Calculated properties

formula; space group; case; method; remark; surface energy [J/m2]
WRuO4(100); Cmmm, orthorhombic; t_film = 13.5 Å; PBE; doubtful: it includes the strain energy of another functional's geometry; 1.18